Computed values

We ran r2SCAN on orthorhombic SrNi₅Sb₃ [Cmcm] and found that its enthalpy of formation is -0.37 eV/atom.
We ran r2SCAN on tetragonal ScNi₄Al [P4/mmm] and found that its enthalpy of formation is -0.47 eV/atom.
We ran r2SCAN on tetragonal CoO₂ (cobalt dioxide) [P4₂/mnm] and found that its enthalpy of formation is -1.12 eV/atom.
When hexagonal YNi₃Zn₂ [P6/mmm] (spin polarisation off) is calculated with r2SCAN, the enthalpy of formation is -0.37 eV/atom.
When tetragonal Li₄MoO₅ [I4/m] is calculated with r2SCAN, the enthalpy of formation is -2.24 eV/atom.
We ran PBE on cubic Ba₃EuTe₄ [Pm3̄m] and found that its enthalpy of formation is -1.76 eV/atom.
When RbTlCl2 [P4/mmm] is calculated with HSEsol, the enthalpy of formation is -1.55 eV/atom.
We ran r2SCAN on hexagonal Zr₅FePt₃ [P6₃/mcm] and found that its enthalpy of formation is -0.72 eV/atom.
We ran r2SCAN+rVV10 on monoclinic K₃BAs₂ [C2/c] and found that its enthalpy of formation is -0.50 eV/atom.
We ran PBE0 on hematite (ferric oxide) and found that its enthalpy of formation is -1.77 eV/atom. In experiments on it, the formation enthalpy is -824.2 kJ/mol (haematite, 298.15 K).
When rhombohedral K₂BiIO₆ [R3̄] is calculated with PBE, the enthalpy of formation is -1.02 eV/atom.
When NaBaVO4 [P3] is calculated with r2SCAN+U, the enthalpy of formation is -2.76 eV/atom.